The (11-20) surface of La3GeS2 [P-3m1] (8.5 Å film) was studied in hybrid DFT (HSE06), where its electronic DOS in a window of about ±0.2 eV centered on the Fermi energy equals 0.371 states/eV per atom.
triclinic RaI4 [P-1, no. 2] was studied in DFT-PBEsol, where its conduction-band effective mass equals 0.47 mₑ.
Within PET-MAD-S 1.6 (machine-learned potential), PdNb2Se6 [C2/m] (remark: doubtful: it includes the strain energy of another functional's geometry) is found to have an E_f of -0.81 eV atom⁻¹.
The (100) surface of Cs2RbI3 [Immm] (8.0 Å film) was studied in hybrid DFT (HSE06), where its calculated energy gap equals 4.10 eV.
Within r²SCAN+D4, a neutral N vacancy defect (VN) (next to 3 Al) in monoclinic Al3In3N4As2 [Cm, no. 8] (calculated in a cell of 36 atoms) is found to have an electronic DOS in a window of about ±0.4 eV centered on the Fermi energy of 0.174 states/eV per atom.
Within DFT (r2SCAN), substitutional As on the Se site (AsSe) (next to 2 Mo and 1 Zr) in a sheet of MoZrSe4 (1 out of 24) (remark: doubtful: the result may have an error that comes from the set-up or the analysis) is found to have a doped-site bond distance d_avg, averaged over the 3 nearest neighbours of 2.505 Å.
monoclinic V2NaScO7 [C2, no. 5] was studied in hybrid DFT (HSE06), where its volume equals 13.7 Å3/atom.
Within HISS, a tetragonal Na4OI2(100) slab [I4/mmm, no. 139] (6.9 Å thick film) is found to have an E_vac − E_VBM of 5.80 eV.
The (100) surface of Ti2Pd3 [Cmcm] (14.1 Å film) was studied in DFT (r2SCAN), where its mean nearest-neighbor separation equals 2.627 Å, its film thickness (nucleus to nucleus) equals 12.81 Å and its minimum nearest-neighbour distance equals 2.610 Å.
Within DFT-PBEsol, a neutral H interstitial in MnPd14Ga [P4/mmm] (32-atom cell, from the pure elements) is found to have a formation enthalpy of -0.32 eV.
Y8Si5As [I-4] was studied in DFT (r2SCAN), where its cell length a equals 8.776 Å and its c-axis lattice parameter equals 8.782 Å.
The (10-10) surface of PdAuSb2 [P-3m1] (3.7 Å film) was studied in LDA+SOC, where its electronic DOS in a window of about ±0.2 eV centered on the Fermi energy equals 0.211 states/eV per atom.
tetragonal NiPdPtFe [I-4m2, no. 119] was studied in DFT-PBEsol, where its lowest zone-center optical phonon frequency (negative if imaginary) equals 121.5 1/cm.
Within DFT (r2SCAN), a rhombohedral ordered In0.5Ga0.5O(11-20) slab [R-3m, no. 166] (4.5 Å thick film) (remark: doubtful) is found to have a WF of 4.31 eV.
Within SOGGA11, substitutional Cd on the Ag site (CdAg) (site 1 of 3) in tetragonal CuAg6 [I4/mmm, no. 139] (1 out of 30) is found to have an electronic DOS in a window of about ±0.4 eV centered on the Fermi energy of 0.292 states/eV per atom.
Li2TiF6 [P-31m] was studied in DFT (r2SCAN) (remark: doubtful), where its direction-averaged hole mass mh (harmonic mean) equals 2.201 mₑ.
The (11-20) surface of LaCuS2 [P3m1] (10.1 Å film) was studied in DFT (r2SCAN), where its calculated energy gap equals 1.75 eV.
A 2D sheet of triclinic V2CuF12 [P-1, no. 2] (2 monolayers) was studied in DFT (LDA), where its E_vac − E_VBM equals 8.23 eV.
Within DFT (r2SCAN), substitutional Al on the Si site (AlSi) (site 4 of 9) in orthorhombic Sn2GeSi9 [Pmm2, no. 25] (1 out of 36) is found to have an energy of substitution of 0.56 eV.
a monoclinic Al9Nb2Ta(100) slab [C2/m, no. 12] (8.6 Å thick film) was studied in DFT (r2SCAN), where its WF equals 4.17 eV.
Within HISS, the (001) surface of Ti3Zn2O [P4132] (8.4 Å film) is found to have an electronic DOS in a window of about ±0.2 eV centered on the Fermi energy of 0.376 states/eV per atom.
triclinic Ga11Al2Ag13O26 [P-1, no. 2] (dopants on nearby sites) was studied in DFT-PBEsol, where its E(pair) − E(isolated defects) equals -0.015 eV.
Within HSE03, monoclinic Ge9C [Cm, no. 8] is found to have an electronic DOS in a window of about ±0.4 eV centered on the Fermi energy of 0.038 states/eV per atom.
BaSrZrS2Te2 [Cmcm] was studied in hybrid DFT (HSE06), where its mean Sr–neighbor distance (9 nearest neighbors) equals 3.466 Å.
The (110) surface of Ti2TaMn [P4/mmm] (16.8 Å film) was studied in optB88-vdW, where its WF equals 4.66 eV.
Within DFT (r2SCAN), substitutional Ir on the Sr site (IrSr) in infinite-layer CuSrO2 [P4/mmm, no. 123] (1 out of 8) is found to have a cell length a of 3.925 Å, a c-axis lattice parameter of 3.322 Å, a doped-site bond distance d_avg, averaged over the 8 nearest neighbours of 2.178 Å and a volumetric strain based on volume per atom of -2.731 %.
A 2D sheet of rhombohedral ZrBrCl [R3m, no. 160] (2 monolayers) was studied in N12-SX (remark: doubtful), where its E_vac − E_VBM equals 4.23 eV.
Within rVV10, a sheet of AlPSe3 [R3] (2 layers) (remark: doubtful: the gap is so narrow that the bands may be inverted) is found to have a direction-averaged hole mass mh (harmonic mean) of 0.376 mₑ.
Within DFT (r2SCAN), a monoclinic Cu8Pt2Rh(001) slab [C2/m, no. 12] (11.1 Å thick film) is found to have a mean nearest-neighbor separation of 2.513 Å, a film thickness (nucleus to nucleus) of 10.23 Å and a minimum nearest-neighbour distance of 2.452 Å.
Neutral antisite Ir on the Sc sublattice (IrSc) (15-fold site) in orthorhombic IrSc3O [Cmcm, no. 63] (30-atom supercell, elemental reference states) was studied in SOGGA (remark: doubtful: it includes the strain energy of another functional's geometry), where its formation enthalpy equals 1.59 eV.
Within DFT-PBEsol, substitutional Se on the S site (SeS) in rhombohedral MgBaS2O8 [R-3, no. 148] (1 out of 8) is found to have an energy of substitution of 3.58 eV.
Neutral antisite Ag on the Ga sublattice (AgGa) (site 1 of 3) in monoclinic Ga7Ag2Sr3 [C2/m, no. 12] (36-atom supercell, elemental reference states) was studied in r²SCAN+SOC (remark: doubtful: it includes the strain energy of another functional's geometry), where its formation enthalpy equals 0.40 eV.